DFT results

CH3CH2OH adsorbed on ethylbenzene-precovered Mo(110) (1.7 PhEt/nm²), 1.75 nm² cell, PhEt: ethylbenzene
functional: RPBE//rev-vdW-DF2
remark: the same calculation in rev-vdW-DF2 missed its lab check on clean surfaces; the search may have missed a lower arrangement of the layer
surface binding energy of the adsorbate, Eb (negative if bound): 0.15 eV

RuO4 adsorbed on Si-precovered Ru(10-15) with 5.9 Si atoms per nm², surface cell area 1.35 nm²
functional: RPBE//rev-vdW-DF2
remark: the same calculation in rev-vdW-DF2 missed its lab check on clean surfaces
surface binding energy of the adsorbate, Eb (negative if bound): -4.72 eV